formula  space group  theory  result
CuCoO(AsO4)  Pnnm  r2SCAN+U+rVV10  largest atom-resolved magnetic moment 2.34 μB; spontaneous magnetization 0.00 T; E(lowest non-FM order) − E(FM) -54 meV per magnetic atom
Mg2HfMoCo4  P4/mmm  r2SCAN  shear elastic modulus 82 GPa; Young's modulus (Y) 206 GPa